DFT results

| compound | space group | method | result |
|---|---|---|---|
| Ca₆Te₂O₁₃ | P1 | DFT-r2SCAN | bulk modulus 102 GPa |
| NiCoSiO₄ | Imma | r2SCAN+U | mean atomic volume 9.5 Å³ per atom |